Computed values

| Formula | Space group | System | Functional | Atomic volume [Å3/atom] |
|---|---|---|---|---|
| cubic antiperovskite Li3OCl | - | +2.25% (111) biaxial strain | GGA-PBEsol | 11.7 |
| triclinic V2Cr2BaO8 | #1 | - | PBE+U | 13.7 |
| trigonal Mo2W2S3Se5 | #156 | -2% (0001) biaxial strain | PBE+D3(BJ) | 18.2 |
| cubic Co5Mn3 | #229 | - | PET-OMat-S (machine-learned potential) | 11.6 |